Simulation summary

Calculations on a (211) slab of Tb2PdAg (Fm-3m, #225) with DFT (r2SCAN) yield a surface energy γ of 1.12 J/m2.
With DFT (r2SCAN), we obtain for a (110) slab of Fe5Pt4 (I4/mmm, #139) a surface energy γ of 1.84 J/m2.
With DFT (r2SCAN), we obtain for the (100) surface of Cu2CdSnTe3Se (Cm) (remark: may be polar) a surface energy γ of 0.37 J/m2.
With DFT (PBEsol), we obtain for a (13-1) slab of Ta11RuSi24 (C2, #5) a surface energy γ of 2.39 J/m2.
With r2SCAN+rVV10, we obtain for a (103) slab of Hf2TiN (Immm, #71) a surface energy γ of 2.17 J/m2.
Calculations on a (331) slab of Pt6ZnIn (Fm-3m, #225) with DFT (r2SCAN) yield a surface energy γ of 1.65 J/m2.
Calculations on a (101) slab of Ti12SnSb3 (Pmmm, #47) with DFT (r2SCAN) yield a surface energy γ of 1.61 J/m2.
Calculations on a (20-21) slab of CaCu5-type SrPt5 with DFT (r2SCAN) yield a surface energy γ of 1.59 J/m2.
Calculations on a (110) slab of Sr16ZrGe15O48 (Fm-3m, #225) with DFT (r2SCAN) (remark: may be polar) yield a surface energy γ of 1.53 J/m2.
With DFT (PBEsol), we obtain for a (111) slab of Au2TiAl (Fm-3m, #225) a surface energy γ of 1.28 J/m2.
Calculations on the (33-1) surface of Hg2BeTe3 (Cc) with r2SCAN+rVV10 yield a surface energy γ of 0.34 J/m2.
Calculations on a (001) slab of Zr3AsTe3 (P2_1/m, #11) with DFT (r2SCAN) yield a surface energy γ of 0.24 J/m2.
Calculations on a (130) slab of KNd2CuS4 (Cmcm, #63) with r2SCAN+rVV10 (remark: may be polar) yield a surface energy γ of 0.83 J/m2.
Calculations on a (11-20) slab of ScSbS3 (R3m, #160) with r2SCAN+D4 yield a surface energy γ of 0.71 J/m2.
Calculations on a (011) slab of GaAlO3 (Pna2_1, #33) with r2SCAN+rVV10 (remark: may be polar) yield a surface energy γ of 1.55 J/m2.
Calculations on a (11-23) slab of Cd3IrO6 (R-3, #148) with DFT (r2SCAN) (remark: may be polar) yield a surface energy γ of 1.00 J/m2.
With DFT (PBEsol), we obtain for a (102) slab of Nb12InSn3 (Pmmm, #47) a surface energy γ of 2.24 J/m2.
Calculations on a (10-10) slab of Bi3ScS6 (R-3, #148) with r2SCAN+rVV10 yield a surface energy γ of 0.48 J/m2.
Calculations on a (001) slab of Ce2O2Te (I4/mmm, #139) with DFT (r2SCAN) yield a surface energy γ of 0.68 J/m2.
Calculations on a (101) slab of W2Al (P4_2/mnm, #136) with DFT (r2SCAN) yield a surface energy γ of 2.93 J/m2.
With DFT (r2SCAN), we obtain for a (210) slab of TiVMo2 (Fm-3m, #225) a surface energy γ of 2.62 J/m2.
With DFT (r2SCAN), we obtain for the (0001) surface of LaScNiP2 (P63mc) (no spin) a surface energy γ of 1.64 J/m2.
With DFT (r2SCAN), we obtain for a (010) slab of Li16Ta15NbO48 (Cm, #8) (remark: perhaps lowered by a distortion) a surface energy γ of 0.91 J/m2.
Calculations on the (0001) surface of CdZn15Ge16O48 (R3) with DFT (r2SCAN) yield a surface energy γ of 0.61 J/m2.